DFT results

CdSnAsP (#160), hole transport; r2SCAN + spin-orbit coupling (remark: The undoped crystal's own electrons and holes change the coefficient by 10 μV/K or more up to 10²⁰ per cm³ at 300 K, up to 10²⁰ at 600 K and up to 10²⁰ at 900 K, and the second set's often at heavier doping and lower temperature too. Those values, of which some even have their sign reversed, hang on the overlap, and on giving electrons and holes the same relaxation time. r2SCAN can close a real gap. HSE06 gives these bands a gap of 0.05 eV); absolute Seebeck coefficient S(T = 600 K) at doping level N = 1e+18 cm⁻³: -35 μV K⁻¹; absolute Seebeck coefficient S(T = 600 K) at doping level N = 1e+19 cm⁻³: -24 μV K⁻¹; absolute Seebeck coefficient S(T = 600 K) at doping level N = 1e+20 cm⁻³: 69 μV K⁻¹; absolute Seebeck coefficient S(T = 600 K) at doping level N = 1e+21 cm⁻³: 66 μV K⁻¹